First-principles data

crystal & symmetry & case & functional & result & observed \\
\hline
hexagonal NbCuSe2 & P6_3mc & elements: metals & r²SCAN+rVV10 & minimum swap energy ΔE_swap over pairs of unlike atoms 4.43 eV & - \\
CsSc12Si2Te12 & P2/m & - & r²SCAN+rVV10 & total magnetic moment per atom 0.0 μB/atom & - \\
orthorhombic Hg8P2Se7 & P222_1 & - & r2SCAN & volume 28 Å^3/atom & - \\
trigonal GaIn2Ni2 & P-3m1 & - & PBEsol & modulus of rigidity (G) 59 GPa; E 152 GPa & - \\
orthorhombic HgCu2GeTe2S2 & Fmm2 & H_i & the study of a defect (r²SCAN, against HSE06's band edges) & formation energy of the defect with the Fermi level at mid-gap, under growth conditions that favour it 1.00 eV & - \\
orthorhombic Fe4NiCu2LaO12 & Immm & - & r²SCAN+U & modulus of rigidity (G) 98 GPa; E 253 GPa & - \\
monoclinic NbHfTe4 & P2/m & - & r2SCAN & formation enthalpy -0.7 eV/atom & - \\
hexagonal lithium nitride & P6_3/m & - & HSE06 & calculated band gap E_g 0.3 eV & Li3N (P6/mmm): band gap 2.2 eV (300 K) \\